Calculated properties

According to DD-RSH-CAM, Na on Ba's site in NaBa3TaO6 in R-3c (remark: further charges may be stable) has a charge-state transition level (-1/+1) referenced to the VBM of 1.90 eV and a charge-state transition level (-1/+1) under the CBM of 4.44 eV.
At the PBE0 level, interstitial H neighboring a N vacancy in β-silicon nitride in P6₃/m (remark: the host may rearrange around v_N–H_i(0)) shows a binding energy (V_N′ + Hᵢ• ⇌ (V_N–Hᵢ)×, positive if bound) of 2.76 eV.